Calculated properties

| Compound | System | Method | Remark | Result |
|---|---|---|---|---|
| Si(110), with one H on each top Si atom | reaction Si-H* + SiMe3(NMe2) → Si-NMe2* + SiHMe3 (SiMe3(NMe2) = (dimethylamino)trimethylsilane), 1.25 nm² cell | r2SCAN+rVV10 | this method missed its lab check on barriers | activation barrier (from the adsorbed state) 2.27 eV; transition-state energy (relative to the separated reactants) 1.85 eV |
| NH<sub>2</sub>/NH-terminated β-Si<sub>3</sub>N<sub>4</sub>(0001) (6.0 and 6.0 nm⁻², respectively) | reaction N-SiH2Cl* + NH2 → N-SiHCl* + NH3 (hydrogen abstraction by a radical; following N-H* + SiH2Cl2 → N-SiH2Cl* + HCl; the grafted Si is bonded to one NH of the surface), slab area 1.50 nm² per cell | r2SCAN+rVV10 | not checked against measurements | activation barrier (from the adsorbed state) 0.09 eV; transition-state energy (relative to the separated reactants) -0.15 eV; reverse barrier (from the adsorbed products) 0.89 eV; overall barrier (largest rise from any state to a later one, desorption included) 0.23 eV |
| Cu<sub>2</sub>O(100) with bridging OH at an areal density of 5.6/nm², standing in for copper's native oxide | reaction O-H* + SiMe3(NMe2) → O-SiMe3* + HNMe2 (SiMe3(NMe2) = (dimethylamino)trimethylsilane), simulation cell cross-section 1.43 nm² | r2SCAN+rVV10 | this method missed its lab check on barriers | activation barrier (from the adsorbed state) 0.76 eV; transition-state energy (relative to the separated reactants) -0.21 eV |
| Cl-terminated Ge(001)-(2×1) except at the reaction site | reaction SiH4(g) → SiH3* + H* (dissociative adsorption) at the two atoms of one dimer (bare Ge and bare Ge), periodic surface cell, 2.56 nm² | RPBE//r2SCAN+rVV10 | r2SCAN+rVV10 missed its lab check on barriers; the adsorbed state is at another site | activation barrier (from the adsorbed state) 0.53 eV; overall barrier (largest rise from any state to a later one) 0.68 eV |